Computed values

Task: estimate the HSE06-D3(BJ)//r2SCAN+rVV10 result for the etch step SF6(g) → 2 F (each on 1 Si) + SF4 (near the surface, with no covalent bond to it), with the surface's Si-Si parted (SF6 breaking its S-F bond) on Si(111)-(2×2) in the adatom/rest-atom reconstruction, adsorbate-free (periodic surface cell, 1.54 nm² in area) (remark: not checked against measurements).
Answer: ΔE‡ relative to the adsorbed state 0.97 eV, ΔETS (relative to the separated reactants) 0.70 eV, energy barrier for the back reaction 4.95 eV and overall activation energy, taken as the largest climb from any state to a later one 0.97 eV

Q: What does HSE06-D3(BJ)//r2SCAN+rVV10 give for the etch step (*O)3Si(OH) + H2O(g) → (*O)2Si(OH)2 + *OH (H2O breaking the Si-O back bond, with a neighbouring group of the surface as the proton's relay) on amorphous SiO2 with a free OH density of 1.4 nm⁻² (Si site, reactant r(Si-O) = 1.62, 1.64, 1.64, 1.66 Å, rupture of the 1.64 Å bond, A_cell = 1.45 nm²) (remark: r2SCAN+rVV10 missed its lab check on barriers; a higher saddle may lie on the way; one patch of a glass that a learned potential made; one site of one small amorphous model; other bonds change too; the barrier may be largely the molecule's release from another site; the surface is metastable, as it has a lower form)?
A: The intrinsic activation barrier (referenced to the adsorbed reactants) is 2.14 eV, the ΔETS vs. isolated reactants is 1.14 eV and the energy barrier for the reverse reaction is 2.09 eV.

Q: What does HSE06-D3(BJ)//r2SCAN+rVV10 with a ωB97M-V cluster correction give for the reaction Ge-H* + WF6 → Ge-WF5* + HF (ligand exchange on a hydrogen-ended surface) on Ge(111):H with one H bonded to each outermost Ge (slab model with a 1.25 nm² lateral cell) (remark: not checked against measurements; its electronic state is in doubt)?
A: The transition-state energy relative to the adsorbed state is 1.83 eV and the energetic span of the reaction path, desorption included (largest rise from any state to a later one) is 1.83 eV.

Q: What does RPBE//r2SCAN+rVV10 give for the etch step (*N)2(*NH)HfF + HF(g) → (*N)2HfF2···*NH2 (HF adding across the Hf-N back bond (to *NH); Hf in place of the reacting Si atom; the site also has a dative bond to *NH) on β-Si3N4(0001) with 6.0 NH2 and 6.0 NH per nm² (1.50 nm² cell) (remark: r2SCAN+rVV10 missed its lab check on barriers)?
A: The intrinsic activation barrier (referenced to the adsorbed reactants) is 0.74 eV, the ΔETS vs. isolated reactants is 0.32 eV, the energy barrier for the reverse reaction is 1.34 eV and the effective barrier (largest energy rise from an earlier to a later state along the pathway) is 0.74 eV.